r2SCAN shifted to the HSE06 gap run on F6MgOs (R-3) finished: ordinary-ray index of refraction at a wavelength of 589 nm = 1.60, nc(589 nm) = 1.62
r2SCAN meta-GGA run on CsMgO4P (Pnma) finished: calculated min. direct gap = 5.28 eV
r2SCAN meta-GGA run on Rb2PaUO6 (P4/mmm) finished: average Bader volume per Rb atom = 22.4 Å3, average Bader volume per Pa atom = 15.7 Å3, average Bader volume per U atom = 15.4 Å3, average Bader volume per O atom = 14.9 Å3
r2SCAN+U run on SnVF4 (C2/c) finished: electron occupation of the 2p subshell per fluorine atom = 5.6, occupied F 2p band centre relative to the VBM = -6.37 eV